First-principles data

| crystal | space group | system | expt. | functional | remark | result |
|---|---|---|---|---|---|---|
| TiP-type HfAs | - | - | a = 3.765, c = 12.68 Å (TiAs type, 298 K) | r2SCAN | - | a 3.793 Å; unit-cell edge length c 12.685 Å |
| gaseous MoOBr2 | - | - | - | r²SCAN-D4//ωB97X-D3(BJ) | the singlet is spin-contaminated, so the true gap may be twice this | relative energy of the singlet (triplet taken as zero) 24.3 kJ mol⁻¹ |
| the MnP-type NiSi(010) / about 10 Å of melt-quenched TiN / MnP-type NiSi(010) junction | - | the lowest in energy of 3 small samples, listed from the bottom up, close-packed rows parallel | - | r²SCAN + Landauer transport | this method missed its lab check on sharp joins of pure metals; a learned potential made the glass | RA product 6.14 fΩ m²; average electron reflection coefficient 77.7 %; Landauer conductance per unit area 0.1266 ×10¹⁵ S/m² |
| aluminum (Al) | Fm-3m, #225 | cadmium on the aluminum sublattice at the γ_us configuration for (111) slip by 1/6[11-2] | - | r2SCAN | - | nearest-neighbor distance of Cd on the site nearest the fault plane 2.84 Å; nearest-neighbor distance of Cd far from the fault 2.87 Å; V_rel (far from the fault) 7.0 Å^3 |